With vdW-DF3-opt1, we obtain for a (0 1 0)-oriented orthorhombic TaPd6Cu5 surface (space group Cmmm, orthorhombic) (17.6 Å thick) a work function of 4.89 eV.

With r2SCAN, we obtain for a (1 0 0)-oriented tetragonal CaRhPtGa2 surface (space group P4/nmm, tetragonal) (6.4 Å thick) a work function of 4.14 eV.

With HSE06, we obtain for the (110) surface of TaCu2Al (space group P4mm) (6.0 Å film) a work function of 4.32 eV.

With PBEsol, we obtain for a (0 0 1)-oriented tetragonal CrCu8 surface (space group I4/mmm, tetragonal) (3.6 Å thick) a work function of 4.68 eV.

Calculations on the (11-20) surface of CaZnPb (space group P63mc) (11.8 Å film) with PBEsol yield a work function of 3.72 eV.

With r2SCAN, we obtain for the (110) surface of Ta2NbRu3 (space group P4/mmm) (6.4 Å film) a work function of 4.55 eV.

With HSE06, we obtain for a (1 1 0)-oriented tetragonal MoRh2Zn surface (space group P4/mmm, tetragonal) (7.9 Å thick) a work function of 4.65 eV.

Calculations on a (1 1 0)-oriented tetragonal Mg2Pd3Zn surface (space group P4/mmm, tetragonal) (4.2 Å thick) with r2SCAN yield a work function of 4.08 eV.